* CaRh6Zn5 (space group Immm): r²SCAN C_abs/V of a small sphere in water (400–700 nm) 20 μm²/μm³, C_abs/V of a small sphere in water (700–1350 nm) 6.6 μm²/μm³